Simulation summary

[DD-RSH-CAM with spin-orbit coupling] Ra2Sc2O5 in Pbam: calculated DD-RSH-CAM direct–fundamental gap difference E_g,dir − E_g = 0.20 eV
[r²SCAN+rVV10] Sn4SbTe7 in P-3m1: photon-energy span of the hyperbolic band = 0.00 eV, chroma in the L*a*b* color space = 1, CIELAB L* = 80, CIELAB red–green component = 1, b* component in CIE L*a*b* color space = 0.0, lowest plasma energy ħω_p over all polarisations = 2.13 eV
[Boltzmann equation in r²SCAN+rVV10] K2SnTe5 in I4/mcm: fraction of the phonon thermal conductivity carried by interband tunneling at 300 K (r2SCAN BTE) = 14.00 %, κ_L anisotropy (max/min) at 300 K from the r²SCAN phonon BTE = 2.12, 300 K lattice thermal conductivity (LTC) in the lowest-κ direction from r2SCAN Boltzmann transport calculations = 0.55 W/mK, average phonon broadening relative to mode frequency at 300 K from the BTE with the r2SCAN functional = 3.00 %, average lattice thermal conductivity at 300 K (r2SCAN+rVV10) = 0.76 W/mK
[HSE06, on the structure from r²SCAN+U, of the electrons alone, at long wavelengths] Na6Ni3MnSb2O12 in P2: birefringence δ = 0.212, refractive index (RI) = 1.836